r2SCAN meta-GGA predicts that monoclinic Co<sub>3</sub>FeIr (space group C2/m, monoclinic) has a field gradient Vzz (Fe) of -2.15 ×10²¹ V/m² and a field gradient's asymmetry (Fe) of 0.48.
r2SCAN meta-GGA predicts that orthorhombic Au<sub>3</sub>GaLa<sub>2</sub> (space group Pmm2, orthorhombic) has a field gradient Vzz (Ga) of 10.5 ×10²¹ V/m², a field gradient's asymmetry (Ga) of 0.15, a quadrupole coupling size (Ga) of 43.5 MHz and a highest NQR line (Ga) of 21.8 MHz.
r2SCAN meta-GGA gives rhombohedral Al<sub>8</sub>HfY<sub>3</sub> (space group R3m, rhombohedral) a field gradient Vzz (Hf) of -0.32 ×10²¹ V/m², a field gradient's asymmetry (Hf) of 0.00, a quadrupole coupling size (Hf) of 26.0 MHz and a highest NQR line (Hf) of 5.58 MHz.
r2SCAN meta-GGA predicts that hexagonal As<sub>7</sub>Cu<sub>9</sub>Mn<sub>3</sub>Nd<sub>2</sub> (space group P-6, hexagonal) has a field gradient Vzz (Mn) of -1.15 ×10²¹ V/m², a field gradient's asymmetry (Mn) of 0.04, a quadrupole coupling size (Mn) of 9.22 MHz and a highest NQR line (Mn) of 2.76 MHz.
r2SCAN+rVV10 predicts that monoclinic AuBa<sub>6</sub>Rh (space group C2/m, monoclinic) has a field gradient Vzz (Rh) of -0.64 ×10²¹ V/m² and a field gradient's asymmetry (Rh) of 0.73.
r2SCAN meta-GGA gives cubic Hf<sub>3</sub>MgN<sub>4</sub> (space group Pm-3m, cubic) a field gradient Vzz (Mg) of 0.00 ×10²¹ V/m², a field gradient Vzz (Hf) of 0.75 ×10²¹ V/m², a field gradient's asymmetry (Hf) of 0.00, a quadrupole coupling size (Hf) of 61.1 MHz and a highest NQR line (Hf) of 13.1 MHz.
r2SCAN meta-GGA predicts that monoclinic Al<sub>2</sub>CGe<sub>2</sub>La<sub>2</sub> (space group C2/m, monoclinic) has a field gradient Vzz (C) of 0.22 ×10²¹ V/m² and a field gradient's asymmetry (C) of 0.01.
r2SCAN+rVV10 predicts that Sr2Pt4SnBi3 (space group P-4m2) has a field gradient Vzz (Sr) of 0.56 ×10²¹ V/m², a field gradient's asymmetry (Sr) of 0.53, a quadrupole coupling size (Sr) of 4.15 MHz, a highest NQR line (Sr) of 0.675 MHz, a field gradient Vzz (Sn) of -9.11 ×10²¹ V/m² and a field gradient's asymmetry (Sn) of 0.00.
r2SCAN+rVV10 predicts that monoclinic Br<sub>8</sub>Cd<sub>2</sub>Pt (space group C2/m, monoclinic) has a field gradient Vzz (Cd) of 9.11 ×10²¹ V/m² and a field gradient's asymmetry (Cd) of 0.25.
r2SCAN meta-GGA predicts that orthorhombic HfSc<sub>4</sub>Y (space group Amm2, orthorhombic) has a field gradient Vzz (Y) of -3.97 ×10²¹ V/m², a field gradient's asymmetry (Y) of 0.02, a field gradient Vzz (Hf) of -11.1 ×10²¹ V/m², a field gradient's asymmetry (Hf) of 0.47, a quadrupole coupling size (Hf) of 903 MHz and a highest NQR line (Hf) of 189 MHz.
r2SCAN meta-GGA gives orthorhombic AlYZn (space group Pnma, orthorhombic) a field gradient Vzz (Y) of -3.70 ×10²¹ V/m², a field gradient's asymmetry (Y) of 0.48, a field gradient Vzz (Zn) of 3.62 ×10²¹ V/m², a field gradient's asymmetry (Zn) of 0.08, a quadrupole coupling size (Zn) of 10.7 MHz and a highest NQR line (Zn) of 3.20 MHz.
r2SCAN meta-GGA gives monoclinic Fe<sub>2</sub>Ge<sub>4</sub>Y<sub>3</sub> (space group C2/m, monoclinic) a field gradient Vzz (Fe) of 3.41 ×10²¹ V/m² and a field gradient's asymmetry (Fe) of 0.55.